First-principles data

- gaseous TaCl(OEt), name: chloro(ethoxo)tantalum: ωB97M-V//ωB97X-D3(BJ) (remark: a ground state's spin is unsure) Ta 6s share of the extra electron's orbital in the relaxed anion 65 %, Ta 5d share of the extra electron's orbital in the relaxed anion 28 %, share of the extra electron's orbital in the relaxed anion that lies outside the free atoms' occupied shells 6 %, root-mean-square radius of the extra electron's orbital in the relaxed anion 2.2 Å